Calculated properties

At the GGA-PBEsol level, the band of the symmetric Hf-O stretch of O bonded to Hf and Zr (mixed with the Zr-O stretch of O bonded to Hf and Zr; antisymmetric Zr-O stretch of O bonded to Hf and three Zr; one mode per cell) at the reacting site after the step O-H* + O-HfCl3* → (O)2HfCl2* + HCl (earlier: HfCl4 binds at O-H and loses Cl as HCl) on (-111) facet of monoclinic ZrO2 hydroxylated to 4.5 bridging OH sites per nm² (1.3 nm² cell) (remark: the product may have lower forms) shows a bond length averaged over the stretching bonds of 1.993 Å.

According to HSE06 on r2SCAN+rVV10 geometries, a coherent periodic TiO2/ZrO2 multilayer in the anatase structure with (100)-oriented layers (3 and 1 cation planes in turn, stress-free, space group P21/m) (remark: not checked against measurements) has a theoretical band-gap energy of 3.77 eV.